La2 Ni4 P3 (space group I-4m2, No. 119) by MACE-MPA-0 (machine-learned potential) → enthalpy of formation -1.0 eV per atom
FeCuSb2O6 (space group R3) by GGA-PBEsol → enthalpy of formation -1.2 eV per atom
Ga3 In1 Rh4 Zr4 (space group Imm2, No. 44) by LDA (remark: doubtful: it includes the strain energy of another functional's geometry) → enthalpy of formation -0.7 eV per atom
Cs2 Fe4 P3 Sb1 (space group Amm2, No. 38) by HSE (remark: doubtful: it includes the strain energy of another functional's geometry) → enthalpy of formation 0.2 eV per atom
Cd2 Cu1 Ga1 S2 Te2 (space group C2, No. 5) by r²SCAN → enthalpy of formation -0.6 eV per atom
Ti3GaC (space group C2/m) by HSE (remark: doubtful: it includes the strain energy of another functional's geometry) → enthalpy of formation -0.7 eV per atom
Cu1 Mo1 Ti6 (space group I4/mmm, No. 139) by SOGGA (remark: doubtful: it includes the strain energy of another functional's geometry) → enthalpy of formation 0.0 eV per atom
ordered Cs2Te0.5Se2.5 (space group Cm, No. 8) by GGA-PBEsol → enthalpy of formation -0.8 eV per atom
As6 Mo3 Nb1 (space group Cm, No. 8) by GGA-PBEsol → enthalpy of formation -0.4 eV per atom
Al3 As2 Ga1 P2 (space group Amm2, No. 38) by AM05 → enthalpy of formation -0.4 eV per atom
CuHg2AlS4 (space group I-4) by SCAN (remark: doubtful: it includes the strain energy of another functional's geometry) → enthalpy of formation -0.6 eV per atom
Ni6 Sn1 Sr2 (space group C2/m, No. 12) by GGA-PBEsol → enthalpy of formation 0.0 eV per atom
Li2 Mg1 S3 Se1 Si1 (space group Cm, No. 8) by HSE → enthalpy of formation -1.2 eV per atom
CrMo2CN2 (space group P-6m2) by BLYP (remark: doubtful: it includes the strain energy of another functional's geometry) → enthalpy of formation -0.4 eV per atom
Ag1 Au1 Na2 Pb2 Se4 (space group P-1, No. 2) by BEEF-vdW → enthalpy of formation -0.6 eV per atom
As1 In5 P2 Sb2 (space group Imm2, No. 44) by GGA-PBEsol → enthalpy of formation -0.1 eV per atom
L12 AgCu3 (space group Pm-3m) by MS-B86bl (remark: doubtful: it includes the strain energy of another functional's geometry) → enthalpy of formation 0.1 eV per atom
Al1 In3 Mo2 Sc1 (space group Fmm2, No. 42) by GGA-PBEsol → enthalpy of formation 0.0 eV per atom
SrAuAs (space group P-6m2) by HSE (remark: doubtful: it includes the strain energy of another functional's geometry) → enthalpy of formation -1.0 eV per atom
B2 F8 V1 (space group C2/m, No. 12) by r2SCAN+D3(BJ) → enthalpy of formation -3.0 eV per atom
C3 V4 (space group R-3m, No. 166) by r²SCAN → enthalpy of formation -0.6 eV per atom
Ag6 Ba2 In1 (space group P-3m1, No. 164) by r²SCAN → enthalpy of formation -0.2 eV per atom
SrCo2Ga2 (space group I4/mmm) by LDA (remark: doubtful: it includes the strain energy of another functional's geometry) → enthalpy of formation -0.2 eV per atom
Ag1 Pt2 (space group P21/m, No. 11) by r2SCAN+SOC (remark: doubtful: it includes the strain energy of another functional's geometry) → enthalpy of formation 0.0 eV per atom